YPd7Sb2 in I4/mmm | r²SCAN | density of states at the Fermi level with spin-orbit coupling: 0.40 per eV per atom